Simulation summary

Task: estimate the HSE result for Pt_{Cu} in tetragonal Nb₄CuSi (P4/mcc, No. 124) (substitution level 1/4).
Answer: density of states within about 0.4 eV of the Fermi level 0.650 states/eV per atom